Simulation summary

| formula | symmetry | system | theory | remark | theoretical band gap [eV] | measured |
|---|---|---|---|---|---|---|
| Ag4WO5 | I4/m | +1% biaxial strain in the (001) plane | HSE | - | 0.90 | - |
| SiO₂ | P2₁/c | (100) biaxial strain, ε = -1.5% | HSE | - | 7.43 | unstrained SiO2 (amorphous, fused silica): band gap = 9.0 eV (298 K) |
| Ga₂Se₃ | P6₁ | (10-10) biaxial strain, ε = +1% | r²SCAN | - | 1.38 | unstrained Ga2Se3 (phase not stated): band gap = 1.9 eV |
| CsNa4LiBi2 | P3m1 | - | HSEsol | doubtful: the gap is so narrow that the bands may be crossed or inverted | 0.08 | - |
| Li2ScMnSe4 | P2/m | - | HSE | - | 0.00 | - |
| V₃MoO₈ | P2/m | - | HSE03 | - | 0.00 | - |
| C40 TaSi2 | P6422 | +1.5% biaxial strain in the (0001) plane, other dimensions held | v2-sregTM | - | 0.00 | unstrained TaSi2 (P6222): band gap = 0 eV (a metal, no gap) |
| Ba3Hf2S7 | I4/mmm | +2.4% shear strain between [110] and [001] | B3LYP | - | 1.93 | - |
| CoRuAg16 | C2/m | - | HSE | - | 0.00 | - |
| Cu₂AgBa | R-3m | - | r²SCAN+SOC | - | 0.00 | - |
| Sn₂S₂SeTe | P2₁/m | - | HSE | - | 0.00 | - |
| GaInZn₃Se₆ | R3 | - | B3PW91 | - | 2.36 | - |
| Sn₆H₁₈F₂N₂Pd | C2/m | at 3 GPa | HSE | - | 2.72 | - |
| C₁₀H₁₀Br₂N₂ | P-1 | at 1 GPa | rVV10 | - | 1.02 | - |
| Zr4Ti2WBi | Amm2 | - | HSE12s | - | 0.00 | - |
| PbCdRb₂Te₄ | P4/nbm | - | GW (G0W0 from HSE06) | - | 0.92 | - |
| C₅FeO₅ | C2/c | - | HSE06+D3 | - | 4.90 | - |
| VHf₃N | Pm-3m | - | HSE | - | 0.00 | - |
| Sn4Se3Te | Pm | on the lattice of Ge4Se3Te | HSE | - | 0.00 | - |
| C₄H₄Cl₂ | P-1 | - | GW (G0W0 from HSE06) | - | 5.73 | - |
| S | C222₁ | - | HSE06+D3(BJ) | - | 2.86 | S (Fddd): band gap = 2.6 eV (300 K) |
| C₁₃H₁₂N₂O₂ | P-1 | (001) biaxial strain, ε = +2.4% | GW (G0W0 from r²SCAN) | - | 5.27 | - |
| AlSiO₃ | P-31m | +1.5% biaxial strain parallel to (0001), zero out-of-plane strain | r²SCAN0 | - | 7.85 | - |
| BaV3O8 | C2/m | - | GGA-PBEsol | - | 0.00 | - |